Calculated properties

inverse spinel NiFe2O4 (space group Imma, #74), substitutional Cu on the Ni site, 1 of 4 replaced
functional: DFT-r2SCAN
remark: doubtful
ΔE_sub: 1.11 eV

Ca3Pt2Ga9 (space group C2/m, #12), substitutional Mg on the Ca site (16-fold site), 1 of 6 replaced
functional: MACE-MPA-0 (machine-learned potential)
ΔE_sub: 1.67 eV